Simulation summary

scalar-relativistic MP2 gives an isolated system of one neutral chromium atom and one neutral germanium atom (lowest electronic state found, classical scattering by the repulsive part of the potential, by centre-of-mass energy) (remark: not checked against measurements) a cross section for momentum transfer at an energy of 100 eV of 3.62 Å², a cross section for momentum transfer at an energy of 300 eV of 2.22 Å², a cross section for momentum transfer at an energy of 1000 eV of 1.13 Å² and a cross section for momentum transfer at an energy of 3000 eV of 0.581 Å².
scalar-relativistic PBE0 predicts that an isolated system of one neutral indium atom and one neutral tin atom (lowest electronic state found, classical scattering by the repulsive part of the potential, by centre-of-mass energy) (remark: not checked against measurements) has a cross section for momentum transfer at an energy of 100 eV of 5.44 Å², a cross section for momentum transfer at an energy of 300 eV of 3.58 Å², a cross section for momentum transfer at an energy of 1000 eV of 2.02 Å² and a cross section for momentum transfer at an energy of 3000 eV of 1.10 Å².